Calculated properties

## reaction cyclo[C(CH3)(Si)CHCHCHCH]* → (MeCp)* + Si* on Si-terminated ZrSi2(021) (axes c < a < b)
rev-vdW-DF2 results
dTS(C-Si), breaking bond: 2.37 Å
transition-state imaginary-mode wavenumber with immobile slab atoms, sign dropped: 46 cm^-1
total net Bader charge of the adsorbed species in the TS geometry: -0.41 e
zero-point energy correction to the forward activation energy: -0.02 eV

## surface reaction SiICH3_ads → CH3_ads + SiI_ads at the Si/Ti-terminated (0001) surface of Ti5Si3
rev-vdW-DF2 results
remark: the saddle has no imaginary mode on a rigid slab; the program warned about an electronic state
dTS(C-Si), breaking bond: 3.58 Å
total net Bader charge of the adsorbed species in the TS geometry: -1.10 e
zero-point energy correction to the forward activation energy: -0.08 eV

## the reaction SiH3CH3* → CH3* + SiH3* on Si-terminated CoSi2(111) precovered with 1.8 PF3 per nm², 1.12 nm² cell
rev-vdW-DF2 results
dTS(C-Si), breaking bond: 2.44 Å
transition-state imaginary-mode wavenumber with immobile slab atoms, sign dropped: 300 cm^-1
total net Bader charge of the adsorbed species in the TS geometry: -0.10 e
zero-point energy correction to the forward activation energy: -0.05 eV

## SiCl3-elimination step cyclo[C(CH3)(SiCl3)CHCHCHCH]* → (MeCp)* + SiCl3* on an Si-terminated HfSi(210) slab (cell axes ordered b < c < a)
rev-vdW-DF2 results
dTS(C-Si), breaking bond: 2.37 Å
transition-state imaginary-mode wavenumber with immobile slab atoms, sign dropped: 183 cm^-1
total net Bader charge of the adsorbed species in the TS geometry: -1.39 e
zero-point energy correction to the forward activation energy: -0.06 eV